1. lanthanum copper silicide LaCuSi3 in I4mm: DFT (r2SCAN) formation enthalpy -0.42 eV per atom
2. LuMgZn3 intermetallic in I-4m2: DFT (PBE) calculated density 6.90 g/cm³, E_hull (compound itself excluded from the hull) 65 meV per atom, cohesive energy E_c 2.01 eV per atom, D(E_F) 0.48 per eV per atom
3. nickel aluminum fluoride NiAlF6 in R-3: r2SCAN+U maximum on-site magnetic moment 2.27 μB, spontaneous magnetization 0.00 T, energy change from FM to the most stable non-FM ordering -3 meV per magnetic atom
4. BiBrS in Pnma, gap: own, wavelength: 589, thickness: 500: PBE+D3 birefringence value (Δn) at λ = 589 nm 0.503
5. ZrNI in Ama2: hybrid DFT (HSE06) calculated direct band gap 2.34 eV
6. Cs2AgBiCl6 double perovskite in Fm-3m: G0W0@r2SCAN calculated E_g,dir − E_g (G0W0, no excitonic effects) 1.11 eV
7. LuPt intermetallic in Cmcm, wavelength: 633, thickness: 10: DFT (PBEsol) plasma energy (minimum over polarisation directions) 4.27 eV, second-highest principal plasma energy divided by the highest 0.81, reflectivity R(λ = 633 nm) 56 %, localised surface plasmon Q factor (−ε_1/ε_2) for 633 nm light 0.03, lightness L* 78, CIE a* 1
8. AsCsO8S2 in P1: r2SCAN+rVV10 calculated density 3.35 g/cm³, E_hull (compound itself excluded from the hull) 15 meV per atom, cohesive energy E_c 4.28 eV per atom
9. Ba3ReN4I in I4/mcm: DFT (r2SCAN) calculated density 6.24 g/cm³, E_hull (compound itself excluded from the hull) 217 meV per atom, cohesive energy E_c 4.66 eV per atom
10. Na2BeCl4 in Pmn21: DFT (r2SCAN) static dielectric constant ε_0 4.8
11. As5Na2S9Tl in P1: r2SCAN+rVV10 formation enthalpy -0.43 eV per atom
12. rubidium thallium chloride Rb2TlCl3 in P-3m1: r2SCAN+rVV10 frequency of the lowest Γ-point optical mode 47 cm⁻¹, highest Γ-point phonon frequency including LO–TO splitting 179 cm⁻¹, mean polar phonon frequency 60 cm⁻¹
13. coccinite (HgI2): hybrid DFT (HSE06) calculated E_gap 2.09 eV [experiment: band gap = 2.13 eV (tetragonal, 300 K, direct)]
14. iridium antimonide IrSb in P6_3/mmc, compare: mixture: RPBE against the same mixture energy above the competing-phase mixture (RPBE) 98 meV per atom
15. La2YAl intermetallic in Cmcm: DFT (r2SCAN) total magnetic moment per atom 0.00 μ_B/atom
16. Cu2HgSiSe4 in I-42m: r2SCAN, averaged at 300 K average hole effective mass 0.77 m_0